1. dipolar dissociation (DD) channel e⁻ + VO(OH)$_{3}$ → O⁻ + [V(OH)$_{3}$]⁺ + e⁻ (gas phase): CCSD(T)//ωB97X-D3(BJ) (remark: not checked against measurements; some of this molecule's thresholds have a large triples correction) thermodynamic threshold (T = 0 K) 12.62 eV
2. the gas-phase ion-pair formation e⁻ + WHF2 → WHF⁺ + F⁻ + e⁻: r2SCAN-D4//ωB97X-D3(BJ) (remark: not checked against measurements; a ground state's spin is unsure) thermodynamic threshold (T = 0 K) 10.94 eV
3. the gas-phase dissociative ionization e⁻ + WOCl3 → WCl3 + O⁺ + 2 e⁻: r2SCAN-D4//ωB97X-D3(BJ) (remark: not checked against measurements) thermodynamic threshold (T = 0 K) 20.93 eV
4. gas-phase dissociative electron attachment e⁻ + SnCl3(SMe) → SnCl3⁻ + SMe: B2GP-PLYP-D3(BJ)//ωB97X-D3(BJ) (remark: not checked against measurements) thermodynamic threshold (T = 0 K) -1.38 eV
5. gas-phase dissociative electron attachment e⁻ + InCl2(NEtMe) → InCl2 + NEtMe⁻: PBE0-D3(BJ)//ωB97X-D3(BJ) (remark: not checked against measurements) thermodynamic threshold (T = 0 K) 1.71 eV
6. gas-phase dissociative ionization e⁻ + ZrCpH → ZrH + Cp⁺ + 2 e⁻: CCSD(T)//ωB97X-D3(BJ) (remark: not checked against measurements; a ground state's spin is unsure) thermodynamic threshold (T = 0 K) 13.34 eV
7. the gas-phase dissociative electron attachment e⁻ + Se(vinyl)Cl → SeCl + C2H3⁻: ωB97M-V//ωB97X-D3(BJ) (remark: not checked against measurements) thermodynamic threshold (T = 0 K) 2.30 eV
8. gas-phase dissociative electron attachment e⁻ + SnMe2(NH2)2 → SnMe(NH2)2⁻ + CH3: PBE0-D3(BJ)//ωB97X-D3(BJ) (remark: not checked against measurements) thermodynamic threshold (T = 0 K) 1.04 eV
9. electron-impact ion-pair formation from gas-phase Al(SH)$_{3}$ yielding Al(SH)$_{2}$⁺ and SH⁻: PBE0-D3(BJ)//ωB97X-D3(BJ) (remark: not checked against measurements) thermodynamic threshold (T = 0 K) 8.90 eV
10. gas-phase ion-pair formation e⁻ + 2-C4F8 → CF3CFCF⁺ (rearranged) + CF3⁻ + e⁻, parent molecule: (E)-octafluoro-2-butene: PBE0-D3(BJ)//ωB97X-D3(BJ) (remark: not checked against measurements) thermodynamic threshold (T = 0 K) 10.03 eV
11. gas-phase dissociative electron attachment e⁻ + MeN=CH2 → CH3NCH + H⁻, parent molecule: N-methylmethanimine: CCSD(T)//ωB97X-D3(BJ) (remark: not checked against measurements) thermodynamic threshold (T = 0 K) 3.39 eV
12. dissociative electron capture by Si(NH$_{2}$) to form Si + NH$_{2}$⁻ in the gas phase: r2SCAN-D4//ωB97X-D3(BJ) (remark: not checked against measurements) thermodynamic threshold (T = 0 K) 3.76 eV
13. gas-phase dissociative ionization e⁻ + SiMe2(OSiMe3)2 → SiMe2(OSiMe3)⁺ + OSiMe3 + 2 e⁻, parent molecule: octamethyltrisiloxane: ωB97M-V//ωB97X-D3(BJ) (remark: not checked against measurements) thermodynamic threshold (T = 0 K) 11.74 eV
14. the gas-phase dissociative electron attachment e⁻ + RuMeCl → RuMe⁻ + Cl: B2GP-PLYP-D3(BJ)//ωB97X-D3(BJ) (remark: not checked against measurements; a ground state's spin is unsure) thermodynamic threshold (T = 0 K) 3.03 eV
15. reaction Ni(CO)$_{2}$(OH$_{2}$)(g) + e⁻ → Ni(CO)(OH$_{2}$)⁻(g) + CO(g): ωB97M-V//ωB97X-D3(BJ) (remark: not checked against measurements) thermodynamic threshold (T = 0 K) 0.96 eV
16. the gas-phase dissociative electron attachment e⁻ + TiCl(OMe) → Ti(OMe)⁻ + Cl: r2SCAN-D4//ωB97X-D3(BJ) (remark: not checked against measurements) thermodynamic threshold (T = 0 K) 4.74 eV
17. gas-phase dissociative ionization e⁻ + AlF3(NCMe) → AlF3⁺ + MeCN + 2 e⁻, NCMe: acetonitrile: B2GP-PLYP-D3(BJ)//ωB97X-D3(BJ) (remark: not checked against measurements) thermodynamic threshold (T = 0 K) 15.75 eV
18. the gas-phase dissociative ionization e⁻ + SiH2(NHtBu)2 → SiH2(NHtBu) + NHtBu⁺ (rearranged) + 2 e⁻: ωB97M-V//ωB97X-D3(BJ) (remark: not checked against measurements) thermodynamic threshold (T = 0 K) 9.27 eV
19. gas-phase dissociative ionization e⁻ + GaCl(NMe3) → Ga(NMe3) + Cl⁺ + 2 e⁻: PBE0-D3(BJ)//ωB97X-D3(BJ) (remark: not checked against measurements) thermodynamic threshold (T = 0 K) 17.75 eV
20. gas-phase dissociative ionization e⁻ + GaMe2(NEt2) → GaMe(NEt2) + CH3⁺ + 2 e⁻: r2SCAN-D4//ωB97X-D3(BJ) (remark: not checked against measurements) thermodynamic threshold (T = 0 K) 13.16 eV
21. dipolar dissociation (DD) channel e + GeOI$_{2}$ → I⁻ + [GeOI]⁺ + e (gas phase, rearranged cation): B2GP-PLYP-D3(BJ)//ωB97X-D3(BJ) (remark: not checked against measurements) thermodynamic threshold (T = 0 K) 7.41 eV
22. dipolar dissociation (DD) channel e⁻ + GeH$_{2}$I → H⁻ + [GeHI]⁺ + e⁻ (gas phase): r2SCAN-D4//ωB97X-D3(BJ) (remark: not checked against measurements) thermodynamic threshold (T = 0 K) 10.17 eV
23. gas-phase ion-pair formation e⁻ + SnH3(SiMe3) → SnH2(SiMe3)⁺ + H⁻ + e⁻: PBE0-D3(BJ)//ωB97X-D3(BJ) (remark: not checked against measurements) thermodynamic threshold (T = 0 K) 9.04 eV
24. electron-impact cracking of IrFCl gas to IrCl⁺ + F + 2e⁻: PBE0-D3(BJ)//ωB97X-D3(BJ) (remark: not checked against measurements) thermodynamic threshold (T = 0 K) 13.56 eV